a-InGaZnO4 model prepared by cooling at 270 K/ps, O atom (bonded to 1 In, 1 Ga and 1 Zn at 1.86 to 2.08 Å), melt-quench model no. 7, without defects by LAK on r²SCAN geometries (remark: such values missed their lab check; a learned potential made the glass) → oxygen-17 quadrupolar coupling C_Q 4.78 MHz